Calculated properties

## ordered BiSbSe1.5Te1.5 (#8), freestanding sheet, 2L
PBE+D3(BJ) results
remark: doubtful
electron affinity (EA): 4.95 eV

## marcasite-type iron diphosphide(010) (#58), 16.9 Å thick film
DFT (r2SCAN) results
remark: doubtful
electron affinity (EA): 5.21 eV

## Si2CGe(110) (#31), 12.7 Å thick film
vdW-DF-C09 results
electron affinity (EA): 4.47 eV

## InGa5Te6 (Cm), sheet, 2 layers
r2SCAN+rVV10 results
electron affinity (EA): 3.92 eV

## ordered ZnS0.4Se0.4Te0.2(11-20) (#160), 8.1 Å thick film
DFT (PBE) results
electron affinity (EA): 3.72 eV

## ordered Sn0.5Si2.5C(010) (#8), 3.6 Å thick film
DFT (PBE) results
electron affinity (EA): 4.13 eV

## wurtzite magnesium selenide(11-20), 4.2 Å thick film
HSE06@PBE results
electron affinity (EA): 2.99 eV

## ordered HfS0.5SeTe0.5, freestanding sheet
optB88-vdW results
electron affinity (EA): 4.99 eV